Compound & Space group & Method & Remark & ω$_{max}$(Γ) [cm-1] \\
\hline
HfAuZn$_2$ & F-43m, No. 216 & hybrid DFT (HSE06) & without LO-TO splitting & 164 \\
Rb$_3$AlGa$_2$O$_6$ & C2/m, No. 12 & DFT (PBEsol) & without LO-TO splitting & 547 \\